When Cr₈Al [No. 139] is calculated with PBEsol, the heat of formation is -0.01 eV/atom.
When Cu₂ZnSnSe₂Te₂ [No. 5] ([001] axis strained uniaxially by +0.75%) is calculated with SG4, the theoretical E_g is 0.00 eV.
We ran LDA on C₁₈H₁₈Cl₂N₂O₂ [No. 2] (-3% isotropic strain within the (010) plane) and found that its theoretical min. direct gap is 2.760 eV.
We ran r2SCAN on ordered TiSi₀.₇₅Ge₀.₂₅ [No. 10] ([100] axis strained uniaxially by +3%) and found that its cell volume per atom is 15.1 Å3/atom.
We ran rVV10 on tetrafluorosilane [No. 15] (-1% isotropic strain within the (001) plane) and found that its E(ε) − E(0) is 0.215 meV atom⁻¹ and its mean in-plane normal stress in the tension-positive convention is -0.250 GPa.
When Ag₃AuSb₄Te₄ [No. 2] (P-1 ordering, 50% unlike pairs) is calculated with PET-OMat-S (machine-learned potential), the heat of formation is -0.04 eV/atom.
We ran rSCAN on C₂₂H₈NiO₆S₁₂ [No. 14] (under 1.5 GPa pressure) and found that its directional harmonic mean hole mass ⟨1/m_h*⟩⁻¹ is 1.453 m₀.
When Ge₆O [No. 162] is calculated with r²SCAN-L, the cell volume per atom is 17.8 Å3/atom.